indium bismuthide (InBi) (space group P4/nmm), (100) surface plane, film 14.7 angstroms in thickness; RPBE (remark: doubtful); electronic density of states near the Fermi level (within about 0.2 eV) 0.379 states/eV per atom
Zr2GeSiO8 (space group I-4), Ta at the Zr position (site 2 of 2), sublattice concentration 1/4; r2SCAN; total spin moment per cell 1 Bohr magnetons; max. atomic spin moment ms 0.742 Bohr magnetons